Formula, Symmetry, Case, Functional, Remark, Result
sapphire (Al2O3), -, "point defect Ir_Al, charge -3, spin 1/2, about C1 symmetry, nucleus: O with 3 Al at 1.80 to 1.87 Å and 1 Ir at 2.25 Å, 2.25 Å from the atom with the most spin", hybrid DFT (HSE06), "this charge is never the stable one; the sign means little, as η is near 1", oxygen-17 quadrupole coupling constant (QCC) 1.27 MHz; quadrupole asymmetry parameter 0.97
zircon-type ZrSiO4, -, "P_Si–N_O, charge -1, spin 1/2, about C1 symmetry, nucleus: O with 1 Si at 1.61 Å and 2 Zr at 2.19 to 2.20 Å, 2.2 Å from the atom with the most spin", PBEsol on HSE06 geometries, "this charge is never the stable one; the sign means little, as η is near 1", oxygen-17 quadrupole coupling constant (QCC) -2.45 MHz
baddeleyite (ZrO2), -, "Sr_Zr–Nb_Zr, charge -2, spin 1/2, about C1 symmetry, nucleus: O with 1 Zr at 1.99 Å, 1 Nb at 2.01 Å and 1 Sr at 2.44 Å, 2.01 Å from the atom with the most spin", r²SCAN on HSE06 geometries, "the sign means little, as η is near 1", oxygen-17 quadrupole coupling constant (QCC) 1.84 MHz
HfO2, Pca21, "Sc on Hf's site, charge 0, spin 1/2, about C1 symmetry, nucleus: O with 3 Hf at 2.10 to 2.19 Å and 1 Sc at 2.31 Å, 2.77 Å from the atom with the most spin", r²SCAN on HSE06 geometries, "a lower, rearranged state exists; the electron may be partly the host's own", oxygen-17 quadrupole coupling constant (QCC) -1.55 MHz; N↑ − N↓ in the atom's Voronoi cell 0.023 electrons
rutile TiO2, P42/mnm, "Ni on Ti's site, charge +2, spin 1, about Cs symmetry, nucleus: O with 1 Ni at 1.85 Å and 2 Ti at 1.95 to 1.98 Å, 2.79 Å from the atom with the most spin, mean of 2 alike", r²SCAN on HSE06 geometries, "a lower, rearranged state exists; the ground state is unsure", oxygen-17 quadrupole coupling constant (QCC) -7.15 MHz; N↑ − N↓ in the atom's Voronoi cell -0.005 electrons
HfSiO4, I41/amd, "Si on Hf's site next to Y on Hf's site, charge 0, spin 1/2, about Cs symmetry, nucleus: O with 1 Si at 1.61 Å and 2 Hf at 2.12 to 2.27 Å, 2.7 Å from the atom with the most spin, mean of 2 alike", DD-PBE0 on HSE06 geometries, "a lower, rearranged state exists; the sign means little, as η is near 1", oxygen-17 quadrupole coupling constant (QCC) 2.74 MHz
HfZrO4, Pc, "La on Zr's site next to Ti on Hf's site, polar orthorhombic phase, Hf and Zr in alternate (001) planes, charge -2, spin 1/2, about C1 symmetry, nucleus: O with 1 Hf at 2.08 Å, 2 Zr at 2.08 to 2.19 Å and 1 Ti at 2.48 Å, 2.48 Å from the atom with the most spin", r²SCAN on HSE06 geometries, -, oxygen-17 quadrupole coupling constant (QCC) -1.29 MHz; N↑ − N↓ in the atom's Voronoi cell 0.009 electrons
MgO, Fm-3m, "B on Mg's site next to Ti on Mg's site, charge +2, spin 1/2, about C1 symmetry, nucleus: O with 5 Mg at 2.09 to 2.16 Å and 1 Ti at 2.10 Å, 2.1 Å from the atom with the most spin", r²SCAN on HSE06 geometries, -, oxygen-17 quadrupole coupling constant (QCC) 0.52 MHz; N↑ − N↓ in the atom's Voronoi cell 0.029 electrons